First-principles data

| formula | system | method | remark | result |
|---|---|---|---|---|
| low-density amorphous InGaZnO4 (4.75 g/cm³) | O atom (bonded to 1 In, 1 Ga and 2 Zn; to 1 In, 1 Ga and 1 Zn without the defect; 3.55 Å from the defect) at interstitial H (charge -1; as H on metal; nearest metals In at 1.8 Å, Ga at 2.8 Å, In at 3.1 Å, In at 3.1 Å and Zn at 3.2 Å) | LAK on r²SCAN geometries | such values missed their lab check; a learned potential made the glass; usually not the lowest form at this charge; the sign means little, as η is near 1 | C_Q (e²qQ/h) of ¹⁷O 2.92 MHz |
| amorphous In-Ga-Zn-O (In:Ga:Zn = 4:2:3) | O atom (bonded to 2 In and 2 Zn; 2.92 Å from the defect) at an O vacancy holding one H (charge +1; as H on metal; the missing O was bonded to 3 In and 1 Zn; nearest metals In at 2.1 Å, In at 2.3 Å, Zn at 2.4 Å, In at 2.7 Å and Zn at 3.1 Å) | r2SCAN | such values missed their lab check; a learned potential made the glass | C_Q (e²qQ/h) of ¹⁷O -3.45 MHz; η (EFG) 0.51 |
| amorphous In-Ga-Zn-O (In:Ga:Zn = 3:2:1) | O atom (bonded to 2 Ga and 2 Zn; 3.95 Å from the defect) at an O vacancy (charge 0; the missing O was bonded to 2 In and 2 Ga; nearest metals In at 1.9 Å, Ga at 2.2 Å, In at 2.3 Å, Ga at 2.4 Å and In at 2.9 Å) | HSE06 on r²SCAN geometries | such values missed their lab check; a learned potential made the glass | C_Q (e²qQ/h) of ¹⁷O 2.15 MHz |
| amorphous In-Ga-Zn oxide (In:Ga:Zn = 1:1:2) | O atom (bonded to 2 In, 1 Ga and 1 Zn at 1.86 to 2.23 Å), defect-free, quenched sample 2 | r²SCAN with semicore states | such values missed their lab check; a learned potential made the glass | C_Q (e²qQ/h) of ¹⁷O 2.86 MHz |
| amorphous Ga-Zn-O with Ga:Zn = 1:5 | O atom (bonded to 1 Ga and 3 Zn at 1.86 to 2.22 Å), pristine structure from quench run 2 | r²SCAN with semicore states | such values missed their lab check; a learned potential made the glass | C_Q (e²qQ/h) of ¹⁷O 3.48 MHz |
| amorphous In-Ga-Zn oxide (In:Ga:Zn = 4:1:1) | O atom (bonded to 3 In and 1 Ga; 2.68 Å from the defect) at an O vacancy holding one H (charge +1; as H on metal; the missing O was bonded to 4 In; nearest metals In at 2.0 Å, In at 2.1 Å, In at 2.2 Å, In at 2.8 Å and In at 3.7 Å) | LAK on r²SCAN geometries | such values missed their lab check; a learned potential made the glass | C_Q (e²qQ/h) of ¹⁷O 1.95 MHz |
| amorphous In2O3 (a-In2O3) | O atom (bonded to 3 In; to 4 In without the defect; 3.98 Å from the defect) at an O vacancy (charge +2; the missing O was bonded to 3 In; nearest metals In at 2.1 Å, In at 2.5 Å, In at 3.3 Å, In at 3.4 Å and In at 3.5 Å) | HSE06 on r²SCAN geometries | such values missed their lab check; a learned potential made the glass; includes a lasting rearrangement of the glass; the sign means little, as η is near 1 | C_Q (e²qQ/h) of ¹⁷O 2.91 MHz |
| amorphous In-Ga-O with In:Ga = 1:5 | O atom (bonded to 3 Ga at 1.85 to 1.94 Å), pristine structure from quench run 2 | r2SCAN | such values missed their lab check; a learned potential made the glass | C_Q (e²qQ/h) of ¹⁷O 6.70 MHz; η (EFG) 0.28 |
| amorphous In-Ga-Zn oxide (In:Ga:Zn = 2:1:2) | O atom (bonded to 1 In, 1 Ga and 1 Zn; 2.74 Å from the defect) at interstitial H (charge +1; as a hydroxyl; nearest metals Ga at 2.3 Å, Zn at 2.4 Å, Ga at 2.5 Å, Ga at 2.9 Å and In at 3.3 Å) | r2SCAN | such values missed their lab check; a learned potential made the glass; includes a lasting rearrangement of the glass | C_Q (e²qQ/h) of ¹⁷O 4.53 MHz; η (EFG) 0.53 |
| amorphous In-Zn oxide (In:Zn = 1:2) | O atom (bonded to 4 Zn; 3.59 Å from the defect) at an O vacancy holding one H (charge -1; as H on metal; the missing O was bonded to 1 In and 3 Zn; nearest metals In at 1.9 Å, Zn at 1.9 Å, Zn at 2.3 Å, Zn at 2.4 Å and Zn at 3.6 Å) | HSE06 on r²SCAN geometries | such values missed their lab check; a learned potential made the glass; it may ionize in a larger cell; metals trap two of the electrons, and in HSE06 such forms are almost never as stable as charge +1 | C_Q (e²qQ/h) of ¹⁷O 2.24 MHz |
| amorphous In-Ga-O with In:Ga = 3:1 | O atom (bonded to 3 In and 1 Ga at 1.86 to 2.25 Å), pristine structure from quench run 4 | LAK on r²SCAN geometries | such values missed their lab check; a learned potential made the glass | C_Q (e²qQ/h) of ¹⁷O 2.74 MHz |
| amorphous In-Ga-Zn oxide (In:Ga:Zn = 2:1:1) | O atom (bonded to 3 In and 1 Zn at 1.92 to 2.28 Å), defect-free, quenched sample 1 | LAK on r²SCAN geometries | such values missed their lab check; a learned potential made the glass | C_Q (e²qQ/h) of ¹⁷O 1.67 MHz |